Within SevenNet-0+D3(BJ) (machine-learned potential), cubic H$_{8}$PNF$_{2}$ [F$\bar{4}$3m, cubic] (remark: doubtful: the cell and its end members may not have kept one structure) is found to have an enthalpy of mixing ΔH$_{mix}$ from the P$\bar{4}$3m end members H$_{4}$NF and H$_{4}$PF of 1.224 meV/atom.